{"formula": "triply charged cation [Bi(C2H6NO)(C2H8NO)(H2O)4]³⁺ in water", "case": "distorted pentagonal bipyramidal, singlet, ligand bound by 1 alcohol O, 1 alcohol OH and 1 amine N, protonated at amine N and coordinated alcohol O; ligand, in any protonation state: ethanolamine", "xc": "ωB97M-V/SMD//B3LYP-D4 with no outer waters", "Wiberg bond order from Bi to the ligand's alcohol O": 0.60, "Wiberg bond order from Bi to the ligand's amine N": 0.44, "Wiberg bond order from Bi to the ligand's alcohol OH": 0.17, "lowest Wiberg bond order from Bi to water": 0.14, "highest Wiberg bond order from Bi to water": 0.24}